formula; space group; case; functional; result
Sc2CoIn; P4/mmm; -1% (100) biaxial strain; r2SCAN; magnetic moment 0.2 μB per atom
AgCu; Pm-3m; -; PBEsol; "density of electronic states g(E) within roughly 0.2 eV on either side of the Fermi level 0.305 states/eV per atom; C11 134.8 GPa; C12 137.6 GPa; C44 81.64 GPa"
LiCuIn2Te3Se; Cm; -; HSE06; E_f -0.6 eV atom⁻¹
Cd4Zn2Se5Te; Cm; -; PBEsol; elastic-constant Debye temperature TD 198.2 K